HSE06 ΔSCF on r2SCAN+rVV10 geometries run on bare Si0.5Ge0.5(100), with buckled dimers (p(2×2)), surface Si atom (bonded to 3 Ge, and to N of the adsorbate; 0.4 Å below the adsorbate-free surface's top heavy atom) beside intact adsorbed HfCp(NMe2)3, coverage 0.82 per nm² (remark: its lab check passed, but had no case like this; one random arrangement of the alloy; partly dissociated, with a bond stretched by over 18%; at best metastable, as a reacted form is lower) finished: E_B(Si 2p3/2) (adsorbate-free surface E_vac = 0, calibrated to one experimental line) = 104.64 eV, Si 2p3/2 binding energy shift relative to the substrate peak = 0.41 eV